Computed values

With r2SCAN, we obtain for Be2Si8C9 [P-4m2, #115] (element: Be) an electric field gradient Vzz at the Be site of -0.429 10²¹ V/m², a ηQ(Be) of 0.97, a quadrupole coupling of ⁹Be of 0.548 MHz and a quadrupole resonance frequency of ⁹Be of 0.314 MHz.